r2SCAN meta-GGA predicts that B on Ga's site next to interstitial F in wurtzite GaN [P63mc] (charge -1, C3v symmetry, local vibrational mode: the 7th highest of 7, in a phonon gap) (remark: its lab check passed, but had no case like this) has a mode frequency (harmonic) of 427 cm⁻¹, a harmonic local-mode frequency with boron-10 substituted for the defect's boron-11 atom of 430 cm⁻¹ and a ν̃_harm (¹⁴N → ¹⁵N at an N 2.16 Å from the defect F) of 426 cm⁻¹.
PBEsol at r2SCAN's lattice gives Ti_Si–Mg_Si in 4H-SiC (4H polytype, charge 0, C1 symmetry, local vibrational mode: the 2nd highest of 4, mostly of atoms other than the defect's Mg, in a phonon gap) (remark: its lab check passed, but had no case like this; the ground state's spin is unsure) a mode frequency (harmonic) of 649 cm⁻¹.
r2SCAN+rVV10 gives the band of the bend of CH bonded to two C and Hf (mixed with the C-C stretch of CH bonded to two C and Hf; the 3rd highest in wavenumber of 6 such; 2 modes per cell) at the reacting site before the step O-Hf(C5H5)(NMe2)(OH)* + H2O → O-Hf(C5H5)(OH)2* + HNMe2 (earlier: HfCp(NMe2)3 binds at O-H and loses NMe2 as HNMe2, then H2O replaces the grafted group's NMe2 with OH, releasing HNMe2) on α-cristobalite SiO2(101) with a single-silanol density of 4.9 nm⁻² (1.6 nm² cell) (remark: such values missed their lab check in r2SCAN+rVV10) an intensity-weighted average harmonic wavenumber of 1081 cm⁻¹.
rev-vdW-DF2 gives the band of the bend of OH bonded to two Al (mixed with the bend of OH bonded to two Al and Ru; the lower in wavenumber of 2 such; one mode per cell) at the reacting site after the step O-H* + Ru(EtCp)2 → O-Ru(EtCp)* + EtCpH on hydroxyl-covered (0001) face of alpha-Al2O3 with 15.3 bridged OH groups/nm² (1.4 nm² cell) (remark: such values missed their lab check in r2SCAN+rVV10; the product may have lower forms; less sure, as it couples to atoms that were held) a harmonic normal-mode frequency of 598 cm⁻¹.
rev-vdW-DF2 gives the band of the Hf-N stretch of N bonded to two C, Ge and Hf (mixed with the skeletal bend at N bonded to two C, Ge and Hf; skeletal bend at Ge bonded to three Ge and N; one mode per cell) at the reacting site after the step Hf(NMe2)4 → Hf(NMe2)3* + NMe2* on p(2×2) asymmetric-dimer phase of bare Ge(100) (1.3 nm² cell) (remark: the product may have lower forms) a harmonic normal-mode frequency of 474 cm⁻¹.
r2SCAN+rVV10 predicts that a gain peak (mostly the wag of CH2 bonded to C and Zn) in the infrared difference spectrum (after less before, reacting groups only, field normal to the surface, 20 cm-1 line width) of the step O-H* + ZnEt2 → O-ZnEt* + C2H6 on a-InGaZnO4 terminated by OH at an areal density of 6.9 nm⁻² (1.2 nm² cell) (remark: such values missed their lab check in r2SCAN+rVV10; one small patch, and a learned potential made the glass; noisy force constants; the product may have lower forms) has a harmonic normal-mode frequency of 1190 cm⁻¹.
DFT (PBEsol) predicts that the band of the antisymmetric C-H stretch of CH3 bonded to N (the highest in wavenumber of 3 such; 2 modes per cell) at the reacting site after the step N-H* + Hf(NMe2)4 → N-Hf(NMe2)3* + HNMe2 on a-Si3N4 surface model with NH2 and NH terminations (areal densities of 4.3 and 4.3 nm⁻², respectively) (1.2 nm² cell) (remark: such values missed their lab check in r2SCAN+rVV10; one small patch, and a learned potential made the glass; the product may have lower forms) has an intensity-weighted average harmonic wavenumber of 3022 cm⁻¹.
rev-vdW-DF2 predicts that the band of the antisymmetric deformation of CH3 bonded to Al and Mo (the lower in wavenumber of 2 such; one mode per cell) at the reacting site after the step AlHMe2 → AlMe2* + H* on clean Mo(110) (1.1 nm² cell) (remark: such values missed their lab check in r2SCAN+rVV10; the product may have lower forms) has a harmonic normal-mode frequency of 1286 cm⁻¹.
HSE06 at r2SCAN's lattice gives O_i–H_i in HfO2 [Pca21, No. 29] (charge -1, at a 3-fold site of O, C1 symmetry, local vibrational mode: the 3rd highest of 3, a bend or wag of H across its bond to O) a mode frequency (harmonic) of 926 cm⁻¹.
rev-vdW-DF2 predicts that the band of the O-C stretch of CH3 bonded to O (one mode per cell) at the reacting site before the step OMe* + H* → MeOH (earlier: MeOH dissociates at a bond to H) on clean Ir(111) (1.0 nm² cell) (remark: such values missed their lab check in r2SCAN+rVV10) has a harmonic normal-mode frequency of 1003 cm⁻¹.
PBEsol at r2SCAN's lattice predicts that P_i in GaP (charge 0, Cs symmetry, local vibrational mode: the highest of 3 found about its light atoms, mainly a stretch of P-P) has a vibrational wavenumber in the harmonic approximation using a cell with 64 sites and a single k point of 510 cm⁻¹.
rev-vdW-DF2 gives the band of the antisymmetric deformation of CH3 bonded to Ru (2 modes per cell) at the reacting site after the step Pt(MeCp)Me3 → Pt(MeCp)Me2* + Me* on Ru(0001)-(2×2)-O (hcp hollow, 1/4 ML) (1.0 nm² cell) (remark: such values missed their lab check in r2SCAN+rVV10; the product may have lower forms) an intensity-weighted average harmonic wavenumber of 1378 cm⁻¹.
rev-vdW-DF2 gives the band of the antisymmetric Si-C stretch of CH3 bonded to Si (mixed with the rock of CH3 bonded to Si; 2 modes per cell) at the reacting site after the step Si-H* + SiMe3(NMe2) → Si-SiMe3* + HNMe2 on Si(110), with one H on each top Si atom (1.3 nm² cell) (remark: the product may have lower forms) an intensity-weighted average harmonic wavenumber of 672 cm⁻¹.